Relaxed structures from a DFT study of these cases:
- bis(cyclopentadienyl)dimethylhafnium adsorbed on a full inhibitor layer of acetic acid (bound by AcOH → C2H3O2* + ½ H2; 7.6 per nm²) on bare Ru(0001)
- the reaction [C2H3O2]* + HfCp2Me2 → Me* + [C2H3O2]Hf(C5H5)2Me* (HfCp2Me2 = bis(cyclopentadienyl)dimethylhafnium) at a full inhibitor layer of acetic acid (bound by AcOH → C2H3O2* + ½ H2; 7.6 per nm²) on bare Ru(0001)
- the reaction HfCp2Me2 → C12H15Hf* + H* (by C-H scission; HfCp2Me2 = bis(cyclopentadienyl)dimethylhafnium) at a full inhibitor layer of acetic acid (bound by AcOH → C2H3O2* + ½ H2; 7.6 per nm²) on bare Ru(0001)
- the reaction HfCp2Me2 → Hf(C5H5)Me2* + C5H5* (HfCp2Me2 = bis(cyclopentadienyl)dimethylhafnium) at a full inhibitor layer of acetic acid (bound by AcOH → C2H3O2* + ½ H2; 7.6 per nm²) on bare Ru(0001)
- bis(cyclopentadienyl)dimethylhafnium adsorbed on a full inhibitor layer of acetic acid (bound by AcOH → C2H3O2* + ½ H2; 7.6 per nm²), less one molecule per cell, on bare Ru(0001)
- the reaction [C2H3O2]* + HfCp2Me2 → Me* + [C2H3O2]Hf(C5H5)2Me* (HfCp2Me2 = bis(cyclopentadienyl)dimethylhafnium) at a full inhibitor layer of acetic acid (bound by AcOH → C2H3O2* + ½ H2; 7.6 per nm²), less one molecule per cell, on bare Ru(0001)
- the reaction HfCp2Me2 → C12H15Hf* + H* (by C-H scission; HfCp2Me2 = bis(cyclopentadienyl)dimethylhafnium) at a full inhibitor layer of acetic acid (bound by AcOH → C2H3O2* + ½ H2; 7.6 per nm²), less one molecule per cell, on bare Ru(0001)
- the reaction HfCp2Me2 → Hf(C5H5)Me2* + C5H5* (HfCp2Me2 = bis(cyclopentadienyl)dimethylhafnium) at a full inhibitor layer of acetic acid (bound by AcOH → C2H3O2* + ½ H2; 7.6 per nm²), less one molecule per cell, on bare Ru(0001)

They can include metastable forms and reference structures, such as a clean host or a free molecule. Learned potentials proposed many of the starting structures, and made any amorphous part.

A slab (C36H52HfO24Ru100), relaxed in r2SCAN+rVV10 with the first 50 atoms held:
213
Lattice="13.485 0 0 -6.7425 11.6784 0 0 0 32.5" pbc="T T F"
Ru 0 1.557 6
Ru 2.697 1.557 6
Ru 5.394 1.557 6
Ru 8.091 1.557 6
Ru 10.788 1.557 6
Ru -1.349 3.893 6
Ru 1.348 3.893 6
Ru 4.045 3.893 6
Ru 6.742 3.893 6
Ru 9.439 3.893 6
Ru -2.697 6.229 6
Ru 0 6.229 6
Ru 2.697 6.229 6
Ru 5.394 6.229 6
Ru 8.091 6.229 6
Ru -4.046 8.564 6
Ru -1.349 8.564 6
Ru 1.348 8.564 6
Ru 4.045 8.564 6
Ru 6.742 8.564 6
Ru -5.394 10.9 6
Ru -2.697 10.9 6
Ru 0 10.9 6
Ru 2.697 10.9 6
Ru 5.394 10.9 6
Ru 1.348 0.779 8.126
Ru 4.045 0.779 8.126
Ru 6.742 0.779 8.126
Ru 9.439 0.779 8.126
Ru 12.136 0.779 8.126
Ru 0 3.114 8.126
Ru 2.697 3.114 8.126
Ru 5.394 3.114 8.126
Ru 8.091 3.114 8.126
Ru 10.788 3.114 8.126
Ru -1.349 5.45 8.126
Ru 1.348 5.45 8.126
Ru 4.045 5.45 8.126
Ru 6.742 5.45 8.126
Ru 9.439 5.45 8.126
Ru -2.697 7.786 8.126
Ru 0 7.786 8.126
Ru 2.697 7.786 8.126
Ru 5.394 7.786 8.126
Ru 8.091 7.786 8.126
Ru -4.046 10.121 8.126
Ru -1.349 10.121 8.126
Ru 1.348 10.121 8.126
Ru 4.045 10.121 8.126
Ru 6.742 10.121 8.126
Ru 0.003 1.562 10.248
Ru 4.05 3.888 10.248
Ru 2.687 6.224 10.242
Ru 5.388 6.223 10.247
Ru 4.045 8.569 10.242
Ru 6.747 8.566 10.249
Ru 2.701 1.552 10.254
Ru 5.4 1.556 10.259
Ru 8.09 1.556 10.256
Ru 10.793 1.561 10.261
Ru -1.348 3.893 10.257
Ru 1.351 3.896 10.253
Ru 6.747 3.894 10.262
Ru 9.442 3.887 10.267
Ru -2.704 6.23 10.251
Ru -0.004 6.23 10.252
Ru 8.091 6.221 10.253
Ru -4.044 8.559 10.252
Ru -1.35 8.567 10.257
Ru 1.349 8.567 10.25
Ru -5.403 10.895 10.258
Ru -2.696 10.898 10.26
Ru -0.004 10.898 10.26
Ru 2.696 10.904 10.257
Ru 5.399 10.908 10.251
Ru 5.393 7.781 12.233
Ru 1.352 0.75 12.282
Ru 4.074 0.792 12.297
Ru 6.776 0.751 12.301
Ru 9.485 0.796 12.305
Ru 12.143 0.778 12.293
Ru 0.037 3.114 12.294
Ru 2.68 3.119 12.289
Ru 5.395 3.09 12.296
Ru 8.098 3.122 12.303
Ru 10.824 3.14 12.311
Ru -1.371 5.447 12.284
Ru 4.037 5.444 12.27
Ru 9.4 5.441 12.306
Ru 1.335 5.482 12.295
Ru 6.683 5.472 12.308
Ru -2.693 7.796 12.296
Ru 0.023 7.775 12.287
Ru 2.733 7.802 12.278
Ru 8.084 7.784 12.278
Ru -4.064 10.145 12.298
Ru -1.367 10.095 12.308
Ru 1.338 10.134 12.295
Ru 4.046 10.104 12.28
Ru 6.726 10.074 12.304
O 1.394 0.583 14.335
O 12.013 0.752 14.342
O -1.453 5.337 14.338
O 4.1 5.448 14.318
O 0.179 7.647 14.341
O 7.968 7.845 14.327
O -2.631 7.955 14.346
O 6.957 0.569 14.358
O 9.768 0.845 14.371
O 4.225 0.939 14.365
O 5.338 2.886 14.361
O 0.263 3.103 14.356
O 2.504 3.142 14.354
O 8.129 3.306 14.355
O 11.012 3.343 14.399
O 9.141 5.315 14.366
O 6.333 5.608 14.424
O 1.296 5.704 14.365
O 3.006 7.924 14.355
O 6.662 9.672 14.394
O -1.483 9.888 14.372
O 4.026 9.914 14.352
O 1.284 10.278 14.366
O -4.169 10.36 14.384
C 10.901 0.817 14.93
C 4.842 1.879 14.934
C 1.384 3.109 14.931
C -1.935 4.345 14.945
C 8.559 4.344 14.928
C 5.188 5.476 14.944
C 0.795 6.715 14.924
C 7.29 8.713 14.928
C -2.08 8.926 14.931
C 3.565 8.898 14.929
C -4.751 11.333 14.938
C 0.787 11.286 14.938
C 10.931 0.848 16.43
C 5.008 1.791 16.425
C 1.384 3.114 16.432
C -1.863 4.409 16.443
C 8.383 4.401 16.417
C 5.074 5.337 16.438
C 0.928 6.836 16.416
C 7.19 8.54 16.419
C 3.73 8.811 16.422
C -2.122 8.92 16.431
C 0.859 11.336 16.436
C -4.762 11.404 16.436
H 6.494 7.722 16.606
H 5.991 2.172 16.698
H 7.371 4.092 16.663
H 5.27 4.297 16.691
H -0.821 4.515 16.733
H 3.935 7.782 16.712
H 0.975 7.889 16.687
H 0.987 0.027 16.771
H 2.69 0.488 16.753
H 7.664 0.689 16.773
H 4.907 0.761 16.756
H 11.888 1.236 16.774
H 10.107 1.449 16.811
H 0.501 2.604 16.815
H 2.284 2.644 16.816
H 1.373 4.152 16.769
H -2.401 5.295 16.781
H 8.576 5.406 16.786
H 4.062 5.579 16.757
H 1.823 6.321 16.759
H 8.159 8.248 16.825
H -2.923 8.268 16.776
H -1.171 8.539 16.807
H 4.531 9.465 16.753
H -2.262 9.93 16.813
H 1.722 10.78 16.791
H -0.044 10.88 16.848
H 4.069 11.51 16.807
H 4.252 2.402 16.922
H 11.212 3.518 16.908
H 9.065 3.698 16.895
H 0.051 6.399 16.898
H 2.803 9.107 16.913
H 6.821 9.44 16.901
H -4.475 10.457 16.879
H 5.808 5.948 16.96
H -3.758 6.954 18.648
H 7.157 6.186 18.724
H 5.572 8.169 18.834
H -4.089 9.559 18.769
H 6.843 10.537 18.912
C 9.191 6.61 19.519
C 7.833 6.224 19.563
C 5.792 8.745 19.72
C 6.443 9.999 19.757
C -4.025 9.611 19.861
H -3.01 9.298 20.128
H -4.138 10.665 20.134
C 9.718 6.503 20.825
C 7.524 5.868 20.902
Hf 7.949 8.324 20.903
H -2.765 6.765 21.126
C 5.459 8.388 21.052
C 6.518 10.411 21.106
H 6.571 5.51 21.259
H 4.939 7.493 21.357
H -6.491 11.31 21.466
C 8.693 6.037 21.677
C 5.904 9.422 21.904
H 8.782 5.866 22.738
C -4.83 8.761 22.984
H 5.817 9.442 22.979
H -3.782 8.467 23.1
H -4.901 9.835 23.19
H 8.095 8.251 23.776

A slab (C36H52HfO24Ru100), relaxed in r2SCAN+rVV10 with the first 50 atoms held:
213
Lattice="13.485 0 0 -6.7425 11.6784 0 0 0 32.5" pbc="T T F"
Ru 0 1.557 6
Ru 2.697 1.557 6
Ru 5.394 1.557 6
Ru 8.091 1.557 6
Ru 10.788 1.557 6
Ru -1.349 3.893 6
Ru 1.348 3.893 6
Ru 4.045 3.893 6
Ru 6.742 3.893 6
Ru 9.439 3.893 6
Ru -2.697 6.229 6
Ru 0 6.229 6
Ru 2.697 6.229 6
Ru 5.394 6.229 6
Ru 8.091 6.229 6
Ru -4.046 8.564 6
Ru -1.349 8.564 6
Ru 1.348 8.564 6
Ru 4.045 8.564 6
Ru 6.742 8.564 6
Ru -5.394 10.9 6
Ru -2.697 10.9 6
Ru 0 10.9 6
Ru 2.697 10.9 6
Ru 5.394 10.9 6
Ru 1.348 0.779 8.126
Ru 4.045 0.779 8.126
Ru 6.742 0.779 8.126
Ru 9.439 0.779 8.126
Ru 12.136 0.779 8.126
Ru 0 3.114 8.126
Ru 2.697 3.114 8.126
Ru 5.394 3.114 8.126
Ru 8.091 3.114 8.126
Ru 10.788 3.114 8.126
Ru -1.349 5.45 8.126
Ru 1.348 5.45 8.126
Ru 4.045 5.45 8.126
Ru 6.742 5.45 8.126
Ru 9.439 5.45 8.126
Ru -2.697 7.786 8.126
Ru 0 7.786 8.126
Ru 2.697 7.786 8.126
Ru 5.394 7.786 8.126
Ru 8.091 7.786 8.126
Ru -4.046 10.121 8.126
Ru -1.349 10.121 8.126
Ru 1.348 10.121 8.126
Ru 4.045 10.121 8.126
Ru 6.742 10.121 8.126
Ru 0.003 1.562 10.248
Ru 4.051 3.888 10.246
Ru 2.687 6.223 10.24
Ru 5.389 6.224 10.245
Ru 1.349 8.566 10.249
Ru 4.045 8.57 10.241
Ru 6.748 8.567 10.25
Ru 5.4 10.908 10.249
Ru 2.702 1.552 10.254
Ru 5.4 1.555 10.258
Ru 8.089 1.556 10.255
Ru 10.793 1.561 10.259
Ru -1.348 3.893 10.257
Ru 1.351 3.896 10.253
Ru 6.748 3.894 10.26
Ru 9.443 3.887 10.266
Ru -2.704 6.229 10.251
Ru -0.004 6.23 10.251
Ru 8.092 6.222 10.253
Ru -4.044 8.558 10.253
Ru -1.35 8.568 10.257
Ru -5.403 10.895 10.259
Ru -2.695 10.897 10.259
Ru -0.005 10.898 10.259
Ru 2.696 10.904 10.255
Ru 5.392 7.782 12.232
Ru 1.354 0.75 12.285
Ru 4.075 0.792 12.296
Ru 6.777 0.751 12.3
Ru 9.486 0.795 12.302
Ru 12.144 0.779 12.289
Ru 0.038 3.113 12.294
Ru 2.681 3.119 12.287
Ru 5.395 3.09 12.293
Ru 8.097 3.122 12.299
Ru 10.823 3.141 12.308
Ru -1.37 5.446 12.283
Ru 4.036 5.445 12.265
Ru 9.398 5.442 12.307
Ru 1.335 5.481 12.291
Ru 6.684 5.472 12.303
Ru -2.693 7.795 12.295
Ru 0.023 7.775 12.287
Ru 2.733 7.801 12.274
Ru 8.082 7.785 12.282
Ru -4.064 10.144 12.296
Ru -1.367 10.095 12.308
Ru 1.337 10.134 12.291
Ru 4.046 10.104 12.277
Ru 6.726 10.077 12.303
O 1.403 0.578 14.344
O 12.018 0.754 14.336
O 8.129 3.303 14.349
O -1.453 5.338 14.338
O 4.102 5.459 14.31
O 0.182 7.643 14.345
O 2.999 7.928 14.35
O 7.949 7.851 14.336
O -2.634 7.953 14.344
O 4.019 9.918 14.348
O 6.963 0.57 14.36
O 9.773 0.848 14.37
O 4.23 0.94 14.364
O 5.34 2.889 14.358
O 0.267 3.1 14.359
O 2.509 3.143 14.353
O 11.012 3.344 14.396
O 9.137 5.313 14.372
O 6.337 5.606 14.414
O 1.298 5.7 14.359
O 6.654 9.686 14.389
O -1.484 9.886 14.373
O 1.284 10.277 14.36
O -4.166 10.353 14.381
C 10.907 0.827 14.926
C 4.85 1.879 14.932
C 1.39 3.106 14.931
C -1.941 4.349 14.944
C 8.559 4.338 14.928
C 5.192 5.488 14.934
C 0.793 6.706 14.922
C 7.266 8.721 14.932
C -2.084 8.924 14.93
C 3.545 8.909 14.926
C -4.741 11.325 14.942
C 0.793 11.286 14.937
C 10.947 0.876 16.425
C 5.03 1.785 16.42
C 1.391 3.104 16.433
C -1.886 4.415 16.443
C 8.369 4.376 16.417
C 5.07 5.36 16.427
C 0.919 6.808 16.417
C 7.131 8.545 16.42
C 3.673 8.834 16.421
C -2.131 8.914 16.431
C 0.89 11.325 16.434
C -4.733 11.393 16.441
H 7.325 4.156 16.626
H 6.368 7.785 16.592
H 2.731 0.471 16.746
H 4.987 0.746 16.739
H 5.992 2.216 16.691
H 5.128 4.298 16.664
H -0.843 4.446 16.747
H 4.09 5.716 16.742
H 1.812 6.282 16.75
H 3.893 7.812 16.72
H 0.967 7.854 16.709
H 1.855 10.938 16.748
H 1.025 0.023 16.793
H 7.51 0.661 16.801
H 11.883 1.328 16.751
H 10.092 1.429 16.809
H 0.531 2.555 16.812
H 2.309 2.669 16.815
H 1.333 4.139 16.775
H -2.365 5.339 16.771
H 8.639 5.347 16.828
H 8.064 8.173 16.841
H -3.004 8.359 16.772
H -1.236 8.411 16.8
H 4.456 9.502 16.769
H -2.145 9.931 16.819
H 4.16 11.537 16.814
H 4.247 2.344 16.935
H 8.968 3.593 16.881
H 11.121 3.558 16.904
H 0.041 6.36 16.886
H 2.729 9.114 16.887
H 6.823 9.469 16.903
H -4.448 10.441 16.879
H 0.108 10.689 16.855
H 5.866 5.872 16.963
H 6.344 3.723 18.731
H 3.702 4.229 18.694
H 7.204 6.271 18.742
H 3.128 6.719 18.804
H 5.362 8.213 18.814
C 5.674 3.682 19.576
C 4.29 3.968 19.561
C 3.603 7.15 19.671
C 4.765 7.954 19.674
C 7.267 6.245 19.835
H 8.018 5.488 20.085
H 7.657 7.22 20.149
C 6.042 3.381 20.905
C 3.804 3.833 20.887
Hf 5.328 5.81 20.88
C 3.154 7.027 21.012
C 5.037 8.322 21.01
H 7.042 3.163 21.249
H 2.781 3.971 21.205
H 2.279 6.489 21.341
H 5.884 8.899 21.347
C 4.889 3.466 21.713
C 4.039 7.759 21.835
H 4.85 3.307 22.779
H 3.981 7.848 22.908
C 6.14 5.918 22.966
H 6.929 5.172 23.111
H 6.575 6.905 23.158
H 5.396 5.745 23.751

A slab (C34H49HfO22Ru100), relaxed in r2SCAN+rVV10 with the first 50 atoms held:
206
Lattice="13.485 0 0 -6.7425 11.6784 0 0 0 30" pbc="T T F"
Ru 0 1.557 6
Ru 2.697 1.557 6
Ru 5.394 1.557 6
Ru 8.091 1.557 6
Ru 10.788 1.557 6
Ru -1.349 3.893 6
Ru 1.348 3.893 6
Ru 4.045 3.893 6
Ru 6.742 3.893 6
Ru 9.439 3.893 6
Ru -2.697 6.229 6
Ru 0 6.229 6
Ru 2.697 6.229 6
Ru 5.394 6.229 6
Ru 8.091 6.229 6
Ru -4.046 8.564 6
Ru -1.349 8.564 6
Ru 1.348 8.564 6
Ru 4.045 8.564 6
Ru 6.742 8.564 6
Ru -5.394 10.9 6
Ru -2.697 10.9 6
Ru 0 10.9 6
Ru 2.697 10.9 6
Ru 5.394 10.9 6
Ru 1.348 0.779 8.126
Ru 4.045 0.779 8.126
Ru 6.742 0.779 8.126
Ru 9.439 0.779 8.126
Ru 12.136 0.779 8.126
Ru 0 3.114 8.126
Ru 2.697 3.114 8.126
Ru 5.394 3.114 8.126
Ru 8.091 3.114 8.126
Ru 10.788 3.114 8.126
Ru -1.349 5.45 8.126
Ru 1.348 5.45 8.126
Ru 4.045 5.45 8.126
Ru 6.742 5.45 8.126
Ru 9.439 5.45 8.126
Ru -2.697 7.786 8.126
Ru 0 7.786 8.126
Ru 2.697 7.786 8.126
Ru 5.394 7.786 8.126
Ru 8.091 7.786 8.126
Ru -4.046 10.121 8.126
Ru -1.349 10.121 8.126
Ru 1.348 10.121 8.126
Ru 4.045 10.121 8.126
Ru 6.742 10.121 8.126
Ru 0.004 1.562 10.248
Ru 5.388 6.225 10.248
Ru -4.045 8.557 10.247
Ru 4.047 8.565 10.244
Ru 6.746 8.562 10.243
Ru -5.395 10.899 10.243
Ru 5.396 10.907 10.241
Ru 2.703 1.554 10.258
Ru 5.399 1.553 10.262
Ru 8.09 1.554 10.259
Ru 10.79 1.56 10.261
Ru -1.349 3.892 10.257
Ru 1.351 3.898 10.256
Ru 4.052 3.89 10.253
Ru 6.746 3.895 10.261
Ru 9.439 3.89 10.267
Ru -2.704 6.228 10.251
Ru -0.002 6.23 10.255
Ru 2.69 6.225 10.251
Ru 8.087 6.227 10.255
Ru -1.35 8.565 10.258
Ru 1.352 8.566 10.254
Ru -2.699 10.896 10.26
Ru -0.004 10.898 10.262
Ru 2.699 10.902 10.26
Ru 5.429 7.801 12.244
Ru 6.729 10.089 12.248
Ru 1.35 0.74 12.286
Ru 6.773 0.747 12.307
Ru 4.065 0.784 12.307
Ru 9.484 0.789 12.31
Ru 12.14 0.774 12.287
Ru 0.036 3.11 12.295
Ru 2.678 3.122 12.291
Ru 5.394 3.083 12.302
Ru 8.096 3.124 12.301
Ru 10.818 3.14 12.308
Ru -1.372 5.445 12.284
Ru 4.047 5.45 12.285
Ru 1.337 5.483 12.305
Ru 6.69 5.488 12.313
Ru 9.394 5.453 12.31
Ru -2.705 7.79 12.296
Ru 0.022 7.775 12.291
Ru 2.74 7.806 12.29
Ru 8.066 7.795 12.269
Ru -4.098 10.116 12.292
Ru -1.379 10.093 12.308
Ru 1.342 10.133 12.3
Ru 4.076 10.091 12.29
O 12.011 0.734 14.343
O 8.138 3.31 14.344
O -1.453 5.324 14.336
O 4.151 5.473 14.343
O 0.156 7.642 14.343
O 1.317 0.486 14.353
O 6.93 0.548 14.365
O 9.765 0.817 14.379
O 4.177 0.93 14.383
O 5.31 2.874 14.362
O 0.254 3.07 14.36
O 2.492 3.126 14.353
O 11.01 3.331 14.395
O 9.132 5.332 14.39
O 6.386 5.642 14.414
O 1.288 5.706 14.378
O -2.679 7.946 14.351
O 2.998 7.946 14.373
O 4.189 9.843 14.374
O -1.555 9.894 14.369
O -4.427 10.161 14.372
O 1.282 10.269 14.373
C 10.899 0.791 14.935
C 4.764 1.896 14.944
C 1.376 3.046 14.932
C -1.914 4.321 14.941
C 8.577 4.334 14.933
C 0.76 6.706 14.935
C -2.156 8.936 14.932
C -5.009 11.13 14.938
C 0.732 11.249 14.945
C 5.246 5.548 14.953
C 3.637 8.864 14.951
C 10.935 0.799 16.435
C 4.832 1.904 16.444
C 1.403 2.909 16.427
C 8.445 4.308 16.428
C -1.791 4.358 16.435
C 0.833 6.82 16.43
C 3.8 8.782 16.444
C -2.25 8.983 16.428
C -5.261 11.021 16.414
C 0.698 11.259 16.445
C 5.183 5.562 16.456
H 5.873 2.023 16.747
H 2.11 2.128 16.697
H 7.446 3.96 16.678
H -0.752 4.546 16.695
H 1.113 7.84 16.689
H 4.833 9.009 16.714
H -5.354 9.976 16.701
H -2.498 9.997 16.743
H -6.162 11.572 16.676
H 7.869 0.514 16.81
H 11.884 1.204 16.781
H 10.1 1.375 16.833
H 0.418 2.661 16.812
H 4.264 2.755 16.821
H 9.151 3.577 16.826
H 5.577 4.62 16.835
H -2.381 5.194 16.812
H 4.151 5.669 16.785
H 1.554 6.116 16.841
H 5.799 6.372 16.847
H 3.519 7.8 16.811
H -3.002 8.279 16.78
H -0.342 11.211 16.769
H 4.106 11.451 16.793
H 4.43 0.982 16.86
H 11.364 3.429 16.891
H 1.75 3.847 16.867
H 8.641 5.283 16.87
H -0.152 6.627 16.857
H -1.283 8.718 16.859
H 3.162 9.53 16.916
H 1.239 10.409 16.855
H -4.419 11.451 16.961
H 8.027 7.456 17.579
H -2.763 6.601 18.32
C 7.826 7.819 18.578
H -4.048 9.324 18.885
H 9.922 3.987 19.128
H 7.277 4.42 19.052
H 6.038 6.646 19.197
C -4.916 8.811 19.267
C -2.637 6.774 19.394
C 6.778 7.397 19.426
H -2.211 7.779 19.494
H -1.891 6.056 19.75
C 7.901 4.46 19.931
C 9.292 4.216 19.973
Hf 8.922 6.652 20.532
C 7.986 8.991 20.538
C 6.887 8.105 20.645
C 7.471 4.763 21.25
C 9.722 4.373 21.309
H -5.158 9.668 21.304
H 6.241 7.996 21.503
H 6.46 4.991 21.552
H 10.74 4.296 21.658
C 8.599 4.701 22.099
H -3.246 8.441 22.25
C -3.736 7.481 22.443
H -2.987 6.81 22.875
H 8.608 4.902 23.159
H 8.996 7.661 23.219

A slab (C34H49HfO22Ru100), relaxed in r2SCAN+rVV10 with the first 50 atoms held:
206
Lattice="13.485 0 0 -6.7425 11.6784 0 0 0 30" pbc="T T F"
Ru 0 1.557 6
Ru 2.697 1.557 6
Ru 5.394 1.557 6
Ru 8.091 1.557 6
Ru 10.788 1.557 6
Ru -1.349 3.893 6
Ru 1.348 3.893 6
Ru 4.045 3.893 6
Ru 6.742 3.893 6
Ru 9.439 3.893 6
Ru -2.697 6.229 6
Ru 0 6.229 6
Ru 2.697 6.229 6
Ru 5.394 6.229 6
Ru 8.091 6.229 6
Ru -4.046 8.564 6
Ru -1.349 8.564 6
Ru 1.348 8.564 6
Ru 4.045 8.564 6
Ru 6.742 8.564 6
Ru -5.394 10.9 6
Ru -2.697 10.9 6
Ru 0 10.9 6
Ru 2.697 10.9 6
Ru 5.394 10.9 6
Ru 1.348 0.779 8.126
Ru 4.045 0.779 8.126
Ru 6.742 0.779 8.126
Ru 9.439 0.779 8.126
Ru 12.136 0.779 8.126
Ru 0 3.114 8.126
Ru 2.697 3.114 8.126
Ru 5.394 3.114 8.126
Ru 8.091 3.114 8.126
Ru 10.788 3.114 8.126
Ru -1.349 5.45 8.126
Ru 1.348 5.45 8.126
Ru 4.045 5.45 8.126
Ru 6.742 5.45 8.126
Ru 9.439 5.45 8.126
Ru -2.697 7.786 8.126
Ru 0 7.786 8.126
Ru 2.697 7.786 8.126
Ru 5.394 7.786 8.126
Ru 8.091 7.786 8.126
Ru -4.046 10.121 8.126
Ru -1.349 10.121 8.126
Ru 1.348 10.121 8.126
Ru 4.045 10.121 8.126
Ru 6.742 10.121 8.126
Ru 2.688 6.225 10.25
Ru 5.387 6.225 10.249
Ru -4.05 8.557 10.243
Ru 4.049 8.568 10.246
Ru 6.741 8.56 10.242
Ru -2.694 10.9 10.246
Ru 0.008 1.559 10.257
Ru 2.702 1.556 10.255
Ru 5.399 1.552 10.26
Ru 8.089 1.556 10.259
Ru 10.79 1.562 10.262
Ru -1.349 3.89 10.259
Ru 1.349 3.899 10.258
Ru 4.051 3.891 10.252
Ru 6.747 3.894 10.259
Ru 9.44 3.89 10.27
Ru -2.704 6.228 10.253
Ru -0.003 6.232 10.256
Ru 8.091 6.226 10.253
Ru -1.349 8.565 10.257
Ru 1.35 8.567 10.255
Ru -5.399 10.899 10.25
Ru -0.002 10.898 10.264
Ru 2.7 10.903 10.26
Ru 5.401 10.903 10.252
Ru 5.415 7.79 12.245
Ru -4.056 10.108 12.243
Ru 1.359 0.729 12.296
Ru 6.77 0.749 12.307
Ru 4.058 0.781 12.303
Ru 9.479 0.793 12.307
Ru 12.132 0.783 12.292
Ru 0.035 3.108 12.301
Ru 2.676 3.122 12.289
Ru 5.393 3.084 12.3
Ru 8.094 3.126 12.303
Ru 10.817 3.142 12.313
Ru -1.373 5.444 12.282
Ru 4.043 5.45 12.281
Ru 1.333 5.486 12.307
Ru 6.691 5.487 12.304
Ru 9.394 5.456 12.313
Ru -2.718 7.796 12.295
Ru 0.016 7.779 12.292
Ru 2.736 7.805 12.289
Ru 8.083 7.792 12.263
Ru -1.384 10.098 12.307
Ru 1.342 10.134 12.299
Ru 4.065 10.098 12.289
Ru 6.768 10.101 12.295
O 2.495 3.129 14.347
O 8.124 3.322 14.35
O -1.462 5.34 14.333
O 4.145 5.469 14.338
O 0.127 7.65 14.346
O 1.365 0.411 14.37
O 6.921 0.551 14.365
O 9.743 0.832 14.378
O 11.987 0.765 14.351
O 4.174 0.932 14.368
O 5.305 2.877 14.362
O 0.258 3.055 14.375
O 11.003 3.347 14.406
O 9.119 5.343 14.394
O 1.273 5.719 14.382
O 6.377 5.689 14.399
O 2.996 7.943 14.373
O -2.776 7.998 14.368
O -1.618 9.925 14.383
O 4.132 9.873 14.361
O 7.021 10.123 14.376
O 1.261 10.265 14.374
C 10.872 0.818 14.939
C 4.754 1.896 14.937
C 1.385 3.048 14.937
C -1.926 4.343 14.946
C 8.554 4.35 14.938
C 5.239 5.567 14.943
C 0.737 6.715 14.937
C 3.614 8.881 14.943
C 0.715 11.248 14.946
C -2.214 8.968 14.95
C -5.92 11.109 14.952
C 10.905 0.843 16.439
C 4.806 1.891 16.438
C 1.435 2.926 16.433
C 8.405 4.34 16.433
C -1.805 4.403 16.44
C 5.186 5.548 16.444
C 0.808 6.832 16.433
C 3.801 8.809 16.433
C 0.674 11.255 16.446
C -2.281 9 16.451
C -5.883 11.101 16.451
H 2.061 2.073 16.688
H 7.444 3.902 16.688
H -0.76 4.56 16.695
H 1.13 7.841 16.687
H 4.85 8.998 16.671
H 0.304 0.282 16.824
H 7.843 0.509 16.815
H 4.395 0.966 16.837
H 10.005 1.311 16.834
H 11.792 1.376 16.776
H 5.843 2.006 16.756
H 4.233 2.737 16.817
H 0.441 2.787 16.85
H 5.486 4.555 16.777
H -2.364 5.266 16.803
H 4.171 5.739 16.785
H 3.494 7.842 16.818
H -2.924 8.205 16.823
H -2.648 9.976 16.776
H 7.173 10.186 16.848
H -4.85 11.204 16.791
H -0.368 11.211 16.763
H 4.224 11.497 16.808
H 11.318 3.497 16.917
H 9.179 3.697 16.852
H 1.894 3.823 16.852
H 8.503 5.34 16.852
H 1.495 6.099 16.852
H 5.884 6.276 16.855
H -0.188 6.686 16.854
H -1.275 8.871 16.853
H 3.207 9.589 16.911
H 1.212 10.403 16.856
H 7.811 7.637 17.44
H -3.281 6.35 18.403
C 7.603 8.071 18.409
H 6.505 4.819 18.844
H -4.047 9.263 18.808
H 5.578 7.287 18.902
C -5.024 8.94 19.129
C 6.427 7.895 19.172
H 8.994 3.94 19.303
C -3.188 6.542 19.478
H -2.6 7.461 19.579
C 7.003 4.796 19.801
H -2.6 5.721 19.9
C 8.31 4.319 20.045
C 7.822 9.287 20.336
C 6.57 8.628 20.373
Hf 8.302 6.81 20.468
C 6.462 5.238 21.037
H -5.262 9.923 21.108
H 5.477 5.653 21.187
H 5.848 8.68 21.175
C 8.581 4.475 21.422
H 9.515 4.246 21.912
C 7.439 5.032 22.036
H -3.708 8.39 22.26
C 9.09 7.553 22.429
H -3.841 6.776 22.965
H 7.343 5.288 23.08
H 8.313 7.919 23.11
